Computed values

* BiS2 (C2/m), (31-2) surface: r2SCAN+D4 E_surf 0.42 J/m²
* PtTeBr2 (P-1), (111) surface plane: r2SCAN+rVV10 E_surf 0.27 J/m²